Task: estimate the PET-MAD-S 1.6 (machine-learned potential) result for fcc Cu.
Answer: longitudinal sound velocity vl (polycrystalline) 4.555 km/s, transverse sound velocity vt of the polycrystalline aggregate 2.195 km/s and Debye temperature from elastic constants 325.8 K
In experiments on it, the longitudinal speed of sound is 4.7 km/s (polycrystal, 293 K), the transverse speed of sound is 2325 m/s, or 2.325 km/s (293 K) and the Debye temperature is 344 K (fcc).

Task: estimate the PET-OMat-S (machine-learned potential) result for cubic Pt₇Li (#225) (cell parameters taken from Pt₇Cu).
Answer: longitudinal sound velocity vl (polycrystalline) 3.965 km/s, transverse sound velocity vt of the polycrystalline aggregate 1.909 km/s and Debye temperature from elastic constants 258.1 K

Task: estimate the CHGNet 0.3.0 (machine-learned potential) result for L12 AuAg₃.
Answer: longitudinal sound velocity vl (polycrystalline) 2.998 km/s, transverse sound velocity vt of the polycrystalline aggregate 1.206 km/s and Debye temperature from elastic constants 155.2 K

Q: What does PET-OMat-S (machine-learned potential) give for cubic MnFeGa₄O₈ (#216) (remark: not the ground state)?
A: The longitudinal sound velocity vl (polycrystalline) is 6.531 km/s, the transverse sound velocity vt of the polycrystalline aggregate is 3.199 km/s and the Debye temperature from elastic constants is 478.1 K.